DFT results

formula & system & functional & remark & result \\
\hline
slab model of the tetragonal HfO$_{2}$ (101) surface (P42/nmc, free-standing, 6 cation layers) & orientation given for a 3.6 × 3.6 × 5.2 Å bulk cell, uncapped, indium doping in the outermost cation plane, 2 In in place of Hf with 1 oxygen vacancy per 45 Å² cell & r2SCAN+rVV10 & not checked against measurements; includes the doped film's leaving its phase & average change in bond vectors upon doping, cation layer 1 counted from the surface near the dopants 0.51 angstrom; average change in bond vectors upon doping, cation layer 2 counted from the surface near the dopants 0.51 angstrom; average change in bond vectors upon doping, cation layer 3 counted from the surface near the dopants 0.50 angstrom; average change in bond vectors upon doping, cation layer 4 counted from the surface near the dopants 0.49 angstrom; average change in bond vectors upon doping, cation layer 5 counted from the surface near the dopants 0.50 angstrom; average change in bond vectors upon doping, cation layer 6 counted from the surface near the dopants 0.48 angstrom \\
slab model of the tetragonal Hf$_{0.5}$Zr$_{0.5}$O$_{2}$ (101) surface (P42/nmc, free-standing, 6 cation layers) & indices on a 3.6×3.6×5.2 Å cell, alternating Hf and Zr planes, no adsorbates, 2 La substituting Hf plus 1 O vacancy per 45 Å² supercell, dopants in the mid-film layers & r2SCAN+rVV10 & not checked against measurements; includes the doped film's leaving its phase & dopant-induced mean bond-vector change of cation layer 1 (counted from each surface and averaged over both faces) 0.52 angstrom; dopant-induced mean bond-vector change of cation layer 2 (counted from each surface and averaged over both faces) 0.52 angstrom; dopant-induced mean bond-vector change of cation layer 3 (counted from each surface and averaged over both faces) 0.52 angstrom \\
polar o-phase (Pca21) ZrO$_{2}$ (001) film with 6 layers of metal ions and vacuum on both sides & polarization along c, 1×2 surface cell, positive and negative polar surfaces bearing 2 OH⁻ and 2 H⁺ respectively, Ba-doped (1 on Zr sites, with 1 O vacancy, per 53 Å² cell), dopants in the surface cation layer on the negative side & r2SCAN+rVV10 & not checked against measurements; includes a lasting rearrangement of the host & mean bond-vector displacement upon doping in cation plane 1, counted from the positive polarization face 0.00 angstrom; mean bond-vector displacement upon doping in cation plane 2, counted from the positive polarization face 0.01 angstrom; mean bond-vector displacement upon doping in cation plane 3, counted from the positive polarization face 0.02 angstrom; mean bond-vector displacement upon doping in cation plane 4, counted from the positive polarization face 0.06 angstrom; mean bond-vector displacement upon doping in cation plane 5, counted from the positive polarization face 0.31 angstrom; mean bond-vector displacement upon doping in cation plane 6, counted from the positive polarization face 0.66 angstrom \\
freestanding (111)-oriented monoclinic Hf$_{0.5}$Zr$_{0.5}$O$_{2}$ (P21/c) thin film with a thickness of 6 cation layers & Hf and Zr in alternate planes, bare, doped with 1 Ge for Hf per 49 Å² cell, dopants in the middle layers & r2SCAN+rVV10 & not checked against measurements & dopant-induced mean bond-vector change of cation layer 1 (counted from each surface and averaged over both faces) 0.04 angstrom; dopant-induced mean bond-vector change of cation layer 2 (counted from each surface and averaged over both faces) 0.07 angstrom; dopant-induced mean bond-vector change of cation layer 3 (counted from each surface and averaged over both faces) 0.18 angstrom \\
freestanding ($\bar{1}$11)-oriented monoclinic Hf$_{0.5}$Zr$_{0.5}$O$_{2}$ (P21/c) thin film with a thickness of 6 cation layers & Hf and Zr in alternate planes, bare, doped with 1 Y for Hf and 1 interstitial H per 44 Å² cell, dopants in the second cation layer & r2SCAN+rVV10 & not checked against measurements & average change in bond vectors upon doping, cation layer 1 counted from the surface near the dopants 0.05 angstrom; average change in bond vectors upon doping, cation layer 2 counted from the surface near the dopants 0.13 angstrom; average change in bond vectors upon doping, cation layer 3 counted from the surface near the dopants 0.08 angstrom; average change in bond vectors upon doping, cation layer 4 counted from the surface near the dopants 0.03 angstrom; average change in bond vectors upon doping, cation layer 5 counted from the surface near the dopants 0.01 angstrom; average change in bond vectors upon doping, cation layer 6 counted from the surface near the dopants 0.00 angstrom \\
slab model of the tetragonal ZrO$_{2}$ (101) surface (P42/nmc, free-standing, 6 cation layers) & indexed on a 3.6 × 3.6 × 5.2 Å cell, with 2 H2O taken up on each face, doped with 2 N for O and 1 O vacancy per 45 Å² cell, dopants in the outermost cation layer & r2SCAN+rVV10 & not checked against measurements & average change in bond vectors upon doping, cation layer 1 counted from the surface near the dopants 0.37 angstrom; average change in bond vectors upon doping, cation layer 2 counted from the surface near the dopants 0.11 angstrom; average change in bond vectors upon doping, cation layer 3 counted from the surface near the dopants 0.03 angstrom; average change in bond vectors upon doping, cation layer 4 counted from the surface near the dopants 0.01 angstrom; average change in bond vectors upon doping, cation layer 5 counted from the surface near the dopants 0.01 angstrom; average change in bond vectors upon doping, cation layer 6 counted from the surface near the dopants 0.02 angstrom \\
a free-standing (001) film of 6 cation layers cut from polar orthorhombic (Pca21) ZrO2 & polar axis c, 1×2 cell, with 2 × (OH⁻ added on the positive face and H⁺ added on the negative face), doped with 2 Al for Zr and 1 O vacancy per 53 Å² cell, dopants in the outermost cation layer at the polarization's negative face & r2SCAN+rVV10 & not checked against measurements; includes a lasting rearrangement of the host & mean bond-vector displacement upon doping in cation plane 1, counted from the positive polarization face 0.01 angstrom; mean bond-vector displacement upon doping in cation plane 2, counted from the positive polarization face 0.01 angstrom; mean bond-vector displacement upon doping in cation plane 3, counted from the positive polarization face 0.03 angstrom; mean bond-vector displacement upon doping in cation plane 4, counted from the positive polarization face 0.07 angstrom; mean bond-vector displacement upon doping in cation plane 5, counted from the positive polarization face 0.30 angstrom; mean bond-vector displacement upon doping in cation plane 6, counted from the positive polarization face 0.73 angstrom \\
freestanding ($\bar{1}$11)-oriented monoclinic HfO$_{2}$ (P21/c) thin film with a thickness of 6 cation layers & adsorbate-free, 1 Mg substituted for Hf and 1 O removed per 44 Å² cell, Mg one cation layer below the outermost & r2SCAN+rVV10 & not checked against measurements; includes a move of the O vacancy to the surface & average change in bond vectors upon doping, cation layer 1 counted from the surface near the dopants 0.81 angstrom; average change in bond vectors upon doping, cation layer 2 counted from the surface near the dopants 0.34 angstrom; average change in bond vectors upon doping, cation layer 3 counted from the surface near the dopants 0.14 angstrom; average change in bond vectors upon doping, cation layer 4 counted from the surface near the dopants 0.06 angstrom; average change in bond vectors upon doping, cation layer 5 counted from the surface near the dopants 0.03 angstrom; average change in bond vectors upon doping, cation layer 6 counted from the surface near the dopants 0.03 angstrom \\
polar o-phase (Pca21) HfO$_{2}$ (100) film with 6 layers of metal ions and vacuum on both sides & P ∥ c, bare 1×2 slab cell, 1 Y-for-Hf substitution(s) and 1 H interstitial(s) per 51 Å², dopants in the top cation layer & r2SCAN+rVV10 & not checked against measurements; the doped film is only metastable & average change in bond vectors upon doping, cation layer 1 counted from the surface near the dopants 0.19 angstrom; average change in bond vectors upon doping, cation layer 2 counted from the surface near the dopants 0.08 angstrom; average change in bond vectors upon doping, cation layer 3 counted from the surface near the dopants 0.02 angstrom; average change in bond vectors upon doping, cation layer 4 counted from the surface near the dopants 0.00 angstrom; average change in bond vectors upon doping, cation layer 5 counted from the surface near the dopants 0.01 angstrom; average change in bond vectors upon doping, cation layer 6 counted from the surface near the dopants 0.00 angstrom \\
a free-standing (101) film of 6 cation layers cut from tetragonal (P42/nmc) Hf0.5Zr0.5O2 & indexed on a 3.6 × 3.6 × 5.2 Å cell, Hf and Zr in alternate planes, bare, doped with 1 Ca for Hf and 1 O vacancy per 45 Å² cell, dopants in the middle layers & r2SCAN+rVV10 & not checked against measurements; the doped film is only metastable & dopant-induced mean bond-vector change of cation layer 1 (counted from each surface and averaged over both faces) 0.21 angstrom; dopant-induced mean bond-vector change of cation layer 2 (counted from each surface and averaged over both faces) 0.29 angstrom; dopant-induced mean bond-vector change of cation layer 3 (counted from each surface and averaged over both faces) 0.27 angstrom \\